Calculated properties

Q: What does binary-encounter-Bethe (BEB) theory on G0W0 levels//ωB97X-D3(BJ) give for gaseous AlF2Cl (name: chlorodifluoroaluminium) (remark: this method missed its lab check)?
A: The peak electron-impact TICS is 7.54 Å².

Q: What does DFT-r2SCAN give for an extra Ni atom in borophosphosilicate glass at a 3:2:14 ratio of B to P to Si (E<sub>F</sub> = E<sub>g</sub>/2 above the VBM) (remark: not checked against measurements; the glass is a bond-switching model)?
A: The most stable charge state is 1 e.

Task: estimate the B2GP-PLYP-D3(BJ)//ωB97X-D3(BJ) result for gaseous Sb(NCO)3 (name: tris(isocyanato)antimony) (remark: not checked against measurements).
Answer: vertical ionization energy 10.72 eV, adiabatic ionization energy 9.99 eV, EA_vert 0.45 eV, AEA 1.88 eV and VDE of the anion 3.72 eV

Q: What does DD-RSH-CAM give for P on Se's site in rhombohedral Bi2Se3 (R-3m) (on the 6c site with 3 Bi neighbours at a mean 2.85 Å) (remark: a further charge may be stable; a charge may not be stable; this method missed its lab check)?
A: The most positive stable charge state is 5 e and the lowest value of q among the stable charge states is -1 e.

Q: What does HSE06 on r²SCAN geometries give for an O atom (bonded to 4 In; 3.54 Å from the defect) at an O vacancy holding two H (charge +2; as one H on metal and a hydroxyl; the missing O was bonded to 2 In and 1 Ga; nearest metals Ga at 1.8 Å, In at 2.0 Å, In at 2.3 Å, In at 3.2 Å and In at 3.5 Å) in amorphous InGaZnO_x (In/Ga/Zn molar ratio 10/1/1) (remark: such values missed their lab check; a learned potential made the glass)?
A: The nuclear quadrupole coupling constant C_Q of ¹⁷O is 2.36 MHz.

Task: estimate the harmonic transition-state theory on optB88-vdW//rev-vdW-DF2 result for Al(CH<sub>3</sub>)<sub>2</sub>Cl* → Al(CH<sub>3</sub>)Cl* + CH<sub>3</sub>* on F-precovered (9.8 nm⁻²) Al/Ir-terminated IrAl(110) (in-plane cell area 1.02 nm²) (remark: the same calculation in rev-vdW-DF2 missed its lab check on clean surfaces' barriers; the surface itself rearranges; the layer rearranges into a higher form than its reference, and a lower one may exist; an adsorbed state may be short-lived; it may split as it lands; the layer has a lower arrangement that the search missed; the barrier may be too high, as the path starts above the reactants' lowest state; the saddle has no imaginary mode on a rigid slab; the search may have missed a lower arrangement of the layer; may include a further rebuilding of the surface; an earlier saddle may be higher; may be too fast, as any rise to the separated fragments isn't counted; further bonds break past the saddle).
Answer: log10 of the rate constant of the forward reaction in s⁻¹ at 200 °C 8.3, log10 of the rate constant of the forward reaction in s⁻¹ at 300 °C 9.1 and log10 of the rate constant of the forward reaction in s⁻¹ at 400 °C 9.7

Task: estimate the r²SCAN+rVV10//rev-vdW-DF2 result for the reaction AlH2(EtCp)* → AlH(EtCp)* + H* on Al-terminated Ni2Al3(10-11) (remark: the same calculation in rev-vdW-DF2 missed its lab check).
Answer: apparent activation energy relative to the gas-phase reactant -2.25 eV

Q: What does optB88-vdW//rev-vdW-DF2 give for the reaction Sc(N(CH3)2)3* → Sc(N(CH3)2)2* + N(CH3)2* on Al/Sc-terminated Al3Sc(111) precovered with 3.4 CH3CH(CH2)CH3 per nm² (in-plane cell area 2.03 nm²) (remark: the same calculation in rev-vdW-DF2 missed its lab check on clean surfaces' barriers; the saddle has no imaginary mode on a rigid slab)?
A: The transition-state energy relative to the adsorbed reactant is 1.42 eV and the apparent activation energy relative to the gas-phase reactant is 0.34 eV.

Q: What does B3LYP-D4/C-PCM give for the second transition state in the aqueous cleavage of the Si-Si bond of Si(OH)3-SiH2PH2 (a cluster model of phosphorus-doped silicon) by OH⁻ (3 further explicit waters, etchant at 1 mol/L, associative path; at this point: Si-Si breaks)?
A: The Si–Si distance to the leaving group is 2.931 angstrom and the magnitude of the unstable-mode frequency is 140 cm^-1.

Q: What does PW6B95-D3(BJ)//ωB97X-D3(BJ) give for the gas-phase protolysis Pt(acac)2 + (CH3)3CNH2 → Pt((CH3)3CNH)(acac) + Hacac (Hacac: acetylacetone (enol), acac: acetylacetonate) (remark: the same calculation in ωB97M-V missed its lab check on activation energies; the saddle lies below the separated products)?
A: The H(TS) − H(separated reactants) at 298 K on the singlet (S = 0) surface is 82.9 kJ mol⁻¹.

Task: estimate the DFT-r2SCAN result for Sb substituting for W in amorphous W<sub>50</sub>Si<sub>20</sub>N<sub>30</sub> (site-averaged) (remark: a learned potential made the glass).
Answer: net atomic charge of Sb from Bader analysis 0.29 e, Bader atomic volume of Sb 19.7 Å³, Sb magnetic moment 0 μB and nearest-neighbor distance of Sb 2.41 angstrom

Task: estimate the DFT-HSE06 result for Bi on Si's site next to interstitial F in diamond cubic Si (Fd-3m) (in its lowest form at each charge) (remark: the pair may not be bound).
Answer: CTL (+2/0) referenced to the valence band edge, cell volume changed hydrostatically by -1.5% 0.102 eV, CTL (+2/0) referenced to the valence band edge, cell volume changed hydrostatically by +1.5% 0.160 eV, charge transition level ε(+2/0) relative to the VBM at +2% biaxial strain in the (001) plane, most favorable defect orientation 0.019 eV, CTL (+2/0) from the valence band edge at -1% strain, [110] uniaxial loading, most favourable orientation 0.067 eV and CTL (+2/0) from the valence band edge at +1% strain, [110] uniaxial loading, most favourable orientation 0.125 eV

Q: What does DFT-r2SCAN give for Fe on Ga's site next to interstitial Li in wurtzite GaN (P63mc) (charge 0, Cs symmetry, local vibrational mode: the 5th highest of 6, mostly of atoms other than the defect's Li, in a phonon gap) (remark: its lab check passed, but had no case like this)?
A: The harmonic wavenumber is 472 cm^-1 and the harmonic wavenumber ν̃ of the ⁶Li-labeled defect (⁶Li replacing ⁷Li) is 472 cm^-1.

Q: What does transition-state theory on r²SCAN+rVV10 give for the reaction Si-O + H2 → Si-H + H-O of one molecule with one Si-O bond in densified amorphous SiO2 (at one 1.65 Å bond picked for a low transition state, with the attacked Si bonded to 4 O, and the leaving O to 2 Si at an angle of 124° to the bond) (remark: not checked against measurements; the glass is a bond-switching model; no tunnelling or back reaction)?
A: The log10 of the attempt frequency in s⁻¹ at 25 °C, including the zero-point energy factor is 12.8, the intrinsic rate constant at 400 °C with the molecule in place at the bond (log10 of the value in s⁻¹) is 1.6, the log10(r/s⁻¹) for the per-bond rate r at 400 °C and an equilibrium gas pressure of 1 bar is -7.3, the log10 of the attempt frequency in s⁻¹ at 400 °C, including the zero-point energy factor is 12.5, the intrinsic rate constant at 900 °C with the molecule in place at the bond (log10 of the value in s⁻¹) is 6.0 and the log10(r/s⁻¹) for the per-bond rate r at 900 °C and an equilibrium gas pressure of 1 bar is -1.3.

Task: estimate the HSE06-D3(BJ)//r²SCAN+rVV10 with a CCSD(T) cluster correction result for the etch step (*N)2(*NH)SiF + HF(g) + H2O(g) → (*N)2SiF2···*NH2 + H2O(g) (HF adding across the Si-N back bond (to *NH), with H2O as the proton's relay; biaxially strained by +4%) on NH<sub>2</sub>/NH-terminated β-Si<sub>3</sub>N<sub>4</sub>(0001) (6.0 NH<sub>2</sub>/nm², 6.0 NH/nm²) (simulation cell of 1.62 nm²) (remark: not checked against measurements).
Answer: energy of co-adsorption of both molecules prior to reaction (exothermic negative) -1.28 eV

Q: What does DFT-r2SCAN give for an O atom (bonded to 3 In and 1 Zn at 1.94 to 2.28 Å) in amorphous InGaZnO_x (In/Ga/Zn molar ratio 5/1/3) (defect-free quenched configuration #6) (remark: such values missed their lab check; a learned potential made the glass)?
A: The nuclear quadrupole coupling constant C_Q of ¹⁷O is -1.65 MHz and the asymmetry η<sub>Q</sub> of the quadrupole coupling tensor is 0.31.